Calculated properties

amorphous SiO2 surface with Si-CH3 species at an areal density of 4.1 nm⁻², N atom (in a molecule with no bond to the surface; bonded to 2 C and Zr; one of 3 alike) of intact adsorbed ZrCp(NMe2)3, coverage 0.69 per nm² | r²SCAN+rVV10 (remark: one small patch, and a learned potential made the glass) | r(N-C): 1.45 angstrom | r(N-Zr): 2.06 angstrom | z − z(top heavy atom of the adsorbate-free surface): 0.4 angstrom